Crystal & Symmetry & System & Functional & Result & measured \\
\hline
TiPt3Li2 & Cmmm & - & GGA-PBEsol & DOS within ~0.2 eV of E$_F$ 0.324 states/eV per atom; Voigt–Reuss–Hill shear modulus 64.93 GPa; Hill-averaged Young's modulus 170.5 GPa; ν$_H$ 0.313; polycrystalline longitudinal sound velocity 4.250 km s⁻¹; S-wave velocity of the polycrystalline material 2.218 km s⁻¹ & - \\
Hf$_2$Nb$_2$WC$_5$ & R3m, no. 160 & +1.6% isotropic strain within the (0001) plane & MACE-MPA-0 (machine-learned potential) & E$_{strained}$ − E$_{unstrained}$ 10.08 meV/atom; mean biaxial stress (tension positive) 8.553 GPa & - \\
NaLi$_2$AgI$_4$ & Ama2, no. 40 & - & r2SCAN+D3(BJ)-ATM & calculated bandgap 3.31 eV & - \\
ZnSe & - & shear strain of +3.6% between the [110] and [001] directions & r2SCAN+D3(BJ) & calculated min. direct gap 1.682 eV & ZnSe (F-43m): band gap 2.7 eV (p-type) \\